Calculated properties

When Cr1 O6 Pb2 Re1 (Fm-3m, cubic) is calculated with r2SCAN meta-GGA (remark: doubtful), the average DOS within approximately ±0.4 eV of the Fermi level is 0.232 states/eV per atom, the spin polarisation in the vicinity of the Fermi level is -99.54 % and the largest single-site spin moment (m_max) is 2.596 μ_B.

When niobium replacing hafnium (13-fold site) in Co1 Hf6 Zn2 (P-62m, hexagonal) (Nb doping level: 16.7%) is calculated with HSE06 hybrid DFT, the average DOS within approximately ±0.4 eV of the Fermi level is 0.785 states/eV per atom.

We ran OFR2 on a neutral missing antimony atom in Ca1 Sb1 Sc1 (P4/nmm, tetragonal) (simulation box of 24 atoms) and found that its average DOS within approximately ±0.4 eV of the Fermi level is 0.909 states/eV per atom.

When nitrogen replacing selenium in 2H-NbSe2 (1/16 substitution) is calculated with GFN1-xTB (tight binding) (remark: doubtful: it relaxed to a cell whose proportions differ from the given one's by over 8%), the average DOS within approximately ±0.4 eV of the Fermi level is 1.084 states/eV per atom.

When F substituting for N in La3B2N4 (Immm) (1 in 16) is calculated with BEEF-vdW, the average DOS within approximately ±0.4 eV of the Fermi level is 0.181 states/eV per atom.

When gold replacing zinc (site 2 of 3) in Ca1 Sc2 Zn9 (C2/m, monoclinic) (1/27 substitution) is calculated with mBEEF, the average DOS within approximately ±0.4 eV of the Fermi level is 0.550 states/eV per atom.

When Hf2 N1 O1 Zr6 (Fm-3m, cubic) is calculated with HSE06 hybrid DFT, the average DOS within approximately ±0.4 eV of the Fermi level is 0.613 states/eV per atom and the excess enthalpy over a mechanical mixture of Pm-3m HfZr3O and Pm-3m HfZr3N is -9.175 meV atom⁻¹.

We ran GGA-PBEsol on Co substituting for Pd (3-fold site) in Sr2Pd4As3 (I-4m2) (1 in 20) and found that its average DOS within approximately ±0.4 eV of the Fermi level is 0.458 states/eV per atom.

When neutral antisite tin on the zinc sublattice (site 2 of 2) in Ag6 Sn1 Zn6 (C2/m, monoclinic) (simulation box of 26 atoms) is calculated with DFT-LDA, the average DOS within approximately ±0.4 eV of the Fermi level is 0.247 states/eV per atom.

We ran HSE06 hybrid DFT on a neutral missing chromium atom in Cr1 Rh7 (Fm-3m, cubic) (simulation box of 32 atoms) and found that its average DOS within approximately ±0.4 eV of the Fermi level is 0.781 states/eV per atom, its spin polarisation in the vicinity of the Fermi level is 12.81 % and its largest single-site spin moment (m_max) is 3.274 μ_B.

When nitrogen replacing oxygen (next to 2 Al) in Al1 Ca2 Mn1 O5 (Ima2, orthorhombic) (1/20 substitution) is calculated with HSE06 hybrid DFT (remark: doubtful: the cell isn't fully relaxed), the average DOS within approximately ±0.4 eV of the Fermi level is 0.054 states/eV per atom, the spin polarisation in the vicinity of the Fermi level is 100 %, the net spin magnetization integrated over the cell is 15 μ_B and the largest single-site spin moment (m_max) is 3.515 μ_B.

We ran HSE06 hybrid DFT on Ta4NbW5 (Cmmm) and found that its average DOS within approximately ±0.4 eV of the Fermi level is 0.600 states/eV per atom.

When the neutral silicon self-interstitial in Pd1 Pt2 Si4 (R-3m, rhombohedral) (simulation box of 28 atoms) is calculated with HSE06 hybrid DFT, the average DOS within approximately ±0.4 eV of the Fermi level is 0.236 states/eV per atom.

When oxygen replacing carbon (site 2 of 2) in C3 N2 Zr8 (C2/m, monoclinic) (1/6 substitution) is calculated with r2SCAN meta-GGA, the average DOS within approximately ±0.4 eV of the Fermi level is 0.435 states/eV per atom.

We ran GGA-PBEsol on a neutral Mn-on-Fe antisite in MnFeB2 (Amm2) (24-atom cell) and found that its average DOS within approximately ±0.4 eV of the Fermi level is 0.621 states/eV per atom, its spin polarisation in the vicinity of the Fermi level is -16.22 %, its net spin magnetization integrated over the cell is 18.31 μ_B and its largest single-site spin moment (m_max) is 1.613 μ_B.

When N substituting for O in BaCuO2 (P4/mmm) (1 in 16) is calculated with optB88-vdW (remark: doubtful), the average DOS within approximately ±0.4 eV of the Fermi level is 0.419 states/eV per atom.

We ran HSE06 hybrid DFT on As1 La1 Pt1 (P6_3/mmc, hexagonal) and found that its average DOS within approximately ±0.4 eV of the Fermi level is 0.235 states/eV per atom.

We ran vdW-DF2 on manganese replacing iron in Fe1 Mo1 V2 (Fm-3m, cubic) (1/8 substitution) and found that its average DOS within approximately ±0.4 eV of the Fermi level is 0.736 states/eV per atom.

When Ta3NbAs4Se4 (C2) is calculated with HSE06 hybrid DFT, the average DOS within approximately ±0.4 eV of the Fermi level is 0.333 states/eV per atom.

We ran mBEEF on L12 Fe3Pt (Pm-3m, cubic) and found that its average DOS within approximately ±0.4 eV of the Fermi level is 0.871 states/eV per atom, its spin polarisation in the vicinity of the Fermi level is -70.97 % and its largest single-site spin moment (m_max) is 2.954 μ_B. When it is measured, the ordered moment is 2.7 μB (ordered fcc, for Fe).

When a neutral Mn-on-Zn antisite (site 2 of 2) in MnAuZn2 (I-4m2) (32-atom cell) is calculated with r2SCAN meta-GGA, the average DOS within approximately ±0.4 eV of the Fermi level is 0.360 states/eV per atom, the spin polarisation in the vicinity of the Fermi level is -28.01 %, the net spin magnetization integrated over the cell is 36.08 μ_B and the largest single-site spin moment (m_max) is 4.115 μ_B.

We ran r2SCAN+rVV10 on Al substituting for Si (3-fold site) in Hf3Ni2Si4 (C2/m) (1 in 12) and found that its average DOS within approximately ±0.4 eV of the Fermi level is 0.361 states/eV per atom.

We ran r2SCAN meta-GGA on Au1 N2 Sb1 Ti4 (P-6m2, hexagonal) and found that its average DOS within approximately ±0.4 eV of the Fermi level is 0.678 states/eV per atom.

We ran HSE06 hybrid DFT on Ba2 Ca1 Te4 Y1 (P2/m, monoclinic) and found that its average DOS within approximately ±0.4 eV of the Fermi level is 0.284 states/eV per atom.